formula; symmetry; case; method; density of states within about 0.2 eV of the Fermi energy [states/eV per atom]; mean Fermi velocity ⟨vF⟩ [10⁵ m/s]; unscreened plasma energy averaged over polarisation directions [eV]; Drude plasma frequency for light polarized in the basal plane [eV]; free-carrier plasma energy in the c direction [eV]; orientation-averaged ρλ product [10⁻¹⁶ Ω m²]
CuAgCoTi; P4mm; at 4 GPa; r2SCAN; 0.851; 2.403; 3.782; 3.978; 3.355; 10.85